Calculated properties

[PBEsol ΔSCF on r2SCAN+rVV10 geometries] SiO₂ (amorphous, 4.1 surface OH per nm²), surface O atom (bonded to Si, and to N of the adsorbate; 0.4 Å below the adsorbate-free surface's top heavy atom) beside reacted NH (turned into NH2 (with H from the slab, on O)), adsorbed at an areal density of 0.69/nm² (remark: its lab check passed, but had no case like this; one small patch, and a learned potential made the glass; the surface is metastable, as it has a lower form; other products may be lower): core-level O 1s binding energy (from the vacuum level of the adsorbate-free surface, calibrated to one measured line) = 539.04 eV, core-level O 1s binding-energy shift (relative to the substrate's own line) = 0.88 eV